MACE-MPA-0 (machine-learned potential) predicts that a neutral silicon-on-germanium antisite defect (Si_Ge) in Si3C2Ge (Pmm2, #25) (24-atom supercell, referenced to the pure elements) has a formation energy of -0.22 eV.

r²SCAN+D3(BJ)+SOC predicts that neutral copper in an interstitial position (Cu_i) in In4TeSeS2 (P3m1, #156) (-1.5% biaxial epitaxial strain on (0001) (ordered-phase indexing), 32-atom simulation cell, elemental phases as reference) (remark: doubtful: it includes the strain energy of another functional's geometry) has a formation energy of 1.58 eV.

PET-OMat-S (machine-learned potential) predicts that a neutral hydrogen monovacancy (V_H) in rock salt NiH (32-atom cell, H-rich growth conditions) has a formation energy of 0.17 eV.

DFT (LDA) gives a neutral As vacancy in ZrCuSiAs (P4/nmm) (32-atom cell, from the pure elements) (remark: doubtful: it includes the strain energy of another functional's geometry) a formation energy of 2.95 eV.

r²SCAN+rVV10 gives a neutral Sb vacancy in ScGe2SbTe5 (P3m1) (36-atom cell, from the pure elements) (remark: doubtful) a formation energy of 1.00 eV.

rev-vdW-DF2 predicts that the neutral molybdenum self-interstitial (Mo_i) in MoTaSe3Te (P3m1, #156) (24-atom supercell, referenced to the pure elements) has a formation energy of 1.25 eV.

DFT-PBEsol predicts that neutral lithium in an interstitial position (Li_i) in ZrHf2GeO8 (P2/m, #10) (24-atom supercell, referenced to the pure elements) has a formation energy of -0.62 eV.

SevenNet-l3i5 (machine-learned potential) predicts that a neutral La vacancy in LaCo2C2 (I4/mmm) (25-atom cell, from the pure elements) has a formation energy of 1.23 eV.

DFT-PBE predicts that a neutral oxygen monovacancy (V_O) (next to 3 Al and 1 Mg) in Al3GaMg2O8 (R-3m, #166) (28-atom supercell, referenced to the pure elements) (remark: doubtful: it includes the strain energy of another functional's geometry) has a formation energy of 6.61 eV.

DFT-PBE predicts that a neutral carbon monovacancy (V_C) in Nb2C (Pnma, #62) (24-atom cell, C-rich growth conditions) (remark: doubtful: it includes the strain energy of another functional's geometry) has a formation energy of 2.68 eV.

Tersoff (force field) predicts that a neutral single vacancy (V_C) in diamond (C) (54-atom supercell, referenced to the pure elements) has a formation energy of 2.61 eV. When C (graphite, P63/mmc) is measured, the vacancy formation energy is 7 eV (experimental estimate).

DFT (LDA) predicts that a neutral tantalum monovacancy (V_Ta) (next to 4 Ge, 2 Si and 6 Ta) in Ta2SiGe (Pmm2, #25) (32-atom supercell, referenced to the pure elements) (remark: doubtful: it includes the strain energy of another functional's geometry) has a formation energy of 2.52 eV.

DFT (r2SCAN) predicts that neutral hydrogen in an interstitial position (H_i) in B2PAs (P-4m2, #115) (32-atom supercell, referenced to the pure elements) has a formation energy of 2.36 eV.

PW91 gives a neutral platinum-on-aluminum antisite defect (Pt_Al) in Al8CuPtW2 (P4/mmm, #123) (24-atom supercell, referenced to the pure elements) (remark: doubtful: it includes the strain energy of another functional's geometry) a formation energy of 0.96 eV.

DFT-PBEsol gives a neutral gallium-on-scandium antisite defect (Ga_Sc) in GaCu2ScO4 (P-3m1, #164) (32-atom supercell, referenced to the pure elements) a formation energy of 4.31 eV.

DFT-PBE gives a neutral Zn vacancy (6-fold site) in Ti3Zn3N (Fd-3m) (28-atom cell, from the pure elements) (remark: doubtful: it includes the strain energy of another functional's geometry) a formation energy of 1.72 eV.